crystal, symmetry, theory, remark, formation energy [eV/atom]
BeCdSnPbAs4, I-4, vdW-DF3-opt2, doubtful: it includes the strain energy of another functional's geometry, -0.07
orthorhombic Mg-Gd-Ni compound Mg3Gd2Ni2, "Cmmm, No. 65", hybrid DFT (HSE06), doubtful: it includes the strain energy of another functional's geometry, -0.22